| Formula | Space group | Theory | Energy of formation [eV per atom] |
|---|---|---|---|
| CoBe3 | Fm-3m | r²SCAN | -0.14 |